Simulation summary

formula & space group & case & method & remark & result \\
\hline
MgZnHg2Te4 & I-42m & +3% biaxial strain in the (001) plane & TASK & - & theoretical smallest direct gap 1.233 eV \\
Co$_3$CuInBi & No. 156 & - & PET-OMat-S (machine-learned potential) & without LO-TO splitting & ω$_{max}$(Γ) 210 cm⁻¹ \\
FeV2Si2 & P4/mbm & - & PET-OMat-S (machine-learned potential) & doubtful: it relaxed to a cell whose proportions differ from the given one's by over 8% & Hill shear modulus 99.60 GPa; Hill-averaged Young's modulus 253.5 GPa; stiffness matrix element C11 347.9 GPa; stiffness matrix element C12 113.8 GPa; stiffness matrix element C13 153.2 GPa; stiffness matrix element C33 192.6 GPa \\
BAl$_2$N$_2$As & No. 156 & - & RPA@r2SCAN & - & formation enthalpy -0.98 eV per atom \\